Calculated properties

| Crystal | Space group | Method | Result |
|---|---|---|---|
| Zn$_4$Mg$_3$Sc | I4/mmm | DFT-r2SCAN | reflection dip wavelength λ$_{dip}$ 430 nm; R at the reflectance dip 59 % |
| MnLi$_2$F$_4$ | P4$_3$22 | r2SCAN+U | magnetic moment at the Mn site 4.21 Bohr magnetons |
| pyrochlore gadolinium zirconate | - | DFT-r2SCAN | occupation n_2p per O atom 4.9; centre of gravity of the occupied O 2p states with respect to the top of the valence band -1.98 eV |
| CuNiLa | P$\bar{6}$m2 | DFT-r2SCAN | reflectivity at 450 nm 58 %; reflectivity at 550 nm 58 %; reflectivity at 633 nm 58 %; reflectivity at 650 nm 58 % |
| Mo$_3$TlSe$_3$ | P6$_3$/m | r2SCAN+rVV10 | absorptive part of the interband relative permittivity at 3 eV 16; absorptive part of the interband relative permittivity at 5 eV 14 |
| Ca2Bi4Sb | I4/mmm | r2SCAN+rVV10 | calculated E$_g$^SOC 0.00 eV |
| RuFeV$_6$ | Cmmm | DFT-r2SCAN | reflection dip wavelength λ$_{dip}$ 460 nm; R at the reflectance dip 56 % |
| CrSrBa$_2$N$_4$ | Pmmn | DFT-r2SCAN | mean Bader charge on barium atoms 1.39 e; mean Bader charge on strontium atoms 1.47 e; mean Bader charge on chromium atoms 1.77 e; mean Bader charge on nitrogen atoms -1.51 e |
| Zn$_2$IrMg$_3$ | P2/m | DFT-r2SCAN | formation energy per atom -0.23 eV/atom |
| UAuTlSe$_3$ | Cmcm | r2SCAN+rVV10 | CBM effective mass 1.90 m_0 |
| Mo$_4$U$_2$Na$_6$O$_{21}$ | P$\bar{1}$ | DFT-r2SCAN | VB1–VB2 splitting 0.09 eV |
| Ga$_2$Mg$_4$N | I4$_1$/amd | DFT-r2SCAN | formation energy per atom -0.44 eV/atom |